WC predicts that Mg2CoZn2Cu [C2/m] (remark: doubtful: it includes the strain energy of another functional's geometry) has a Mg2CoZn3–Mg2CoCu3 mixing energy (R-3m endmembers as reference) of -27.94 meV atom⁻¹.